DFT results

[PBEsol] MgY2Rh2 (Immm), at 1.5 GPa: lowest zone-centre optic mode frequency (negative when imaginary) = 110.2 cm^-1
[PBEsol] Ca3Al2As4 (C2/c), +2.4% (010) biaxial strain, out-of-plane dimension fixed: lowest zone-centre optic mode frequency (negative when imaginary) = 56.88 cm^-1
[BLYP+D3(BJ)] CuF3 (P6322), -3% biaxial strain in the (10-10) plane, other dimensions held: lowest zone-centre optic mode frequency (negative when imaginary) = 154.7 cm^-1
[PBEsol] Ca2LuS3 (P-3m1): lowest zone-centre optic mode frequency (negative when imaginary) = 105.2 cm^-1
[PBEsol] YVOSe2 (C2/m), P = 5 GPa: lowest zone-centre optic mode frequency (negative when imaginary) = 85.07 cm^-1
[PBEsol] Ca2SSe (R-3m): lowest zone-centre optic mode frequency (negative when imaginary) = 149.7 cm^-1, direction-averaged optical dielectric constant = 5.546, orientation-averaged phonon thermal conductivity at 300 K = 9.800 W/m-K, phonon thermal conductivity perpendicular to the c-axis at 300 K = 9.895 W/m-K, lattice thermal conductivity in the c direction at 300 K = 9.611 W/m-K, average κ_L at 300 K (isotopically pure) = 10.38 W/m-K
[MACE-MPA-0 (machine-learned potential)] Al3BN3Sb (P3m1): lowest zone-centre optic mode frequency (negative when imaginary) = 52.51 cm^-1
[r²SCAN] Ca3Se2Te (P-3m1), P = 3 GPa: lowest zone-centre optic mode frequency (negative when imaginary) = 91.29 cm^-1, orientation-averaged phonon thermal conductivity at 300 K = 9.753 W/m-K, phonon thermal conductivity perpendicular to the c-axis at 300 K = 9.582 W/m-K, lattice thermal conductivity in the c direction at 300 K = 10.09 W/m-K, average κ_L at 300 K (isotopically pure) = 10.33 W/m-K